DFT results

| crystal | space group | case | method | result |
|---|---|---|---|---|
| half-Heusler SnAuLu | - | temperature: 1200 | PET-MAD | mean αL (300–1200 K) from uMLIP molecular dynamics 13.1 ×10⁻⁶ K⁻¹; thermal expansion anisotropy (max − min over the cell axes) from 300 K to 1200 K in MD with a universal interatomic potential 0.0 ×10⁻⁶ K⁻¹ |
| monoclinic WNb3LaO12 | No. 6 | temperature: 1200 | PET-MAD | mean αL (300–1200 K) from uMLIP molecular dynamics 6.6 ×10⁻⁶ K⁻¹ |
| hexagonal Al2Pt3Ti3 | No. 193 | temperature: 1200 | PET-MAD | mean αL (300–1200 K) from uMLIP molecular dynamics 11.6 ×10⁻⁶ K⁻¹; thermal expansion anisotropy (max − min over the cell axes) from 300 K to 1200 K in MD with a universal interatomic potential 8.6 ×10⁻⁶ K⁻¹ |
| tetragonal RbSb2O5F | No. 109 | temperature: 1200 | PET-MAD, by classical dynamics | mean αL (300–1200 K) from uMLIP molecular dynamics 9.0 ×10⁻⁶ K⁻¹ |
| orthorhombic WTaTlO6 | No. 46 | temperature: 1200 | PET-MAD | mean αL (300–1200 K) from uMLIP molecular dynamics 3.5 ×10⁻⁶ K⁻¹ |